| Formula | Space group | System | Theory | Result |
|---|---|---|---|---|
| wurtzite AlN | P63mc | Li on Al's site, charge +1, spin 3/2, about C3v symmetry, nucleus: Al with 4 N at 1.87 to 1.92 Å, 1.92 Å from the atom with the most spin, mean of 3 alike | HSE | quadrupole coupling constant CQ(²⁷Al) 6.63 MHz; asymmetry parameter η 0.11; site spin magnetisation (Voronoi-cell integration) 0.001 electrons; atomic s spin population ρs (PAW sphere) -0.003 electrons; net p-electron spin within the atom's projector augmented-wave sphere -0.003 electrons; integrated d spin density inside the atomic PAW sphere 0.005 electrons |
| alpha-Al2O3 | R-3c | Ga on Al's site next to N on O's site, charge +2, spin 1/2, about C1 symmetry, nucleus: Al with 6 O at 1.84 to 2.04 Å, 2.88 Å from the atom with the most spin | PBEsol on HSE06 geometries | quadrupole coupling constant CQ(²⁷Al) 5.90 MHz; site spin magnetisation (Voronoi-cell integration) 0.010 electrons |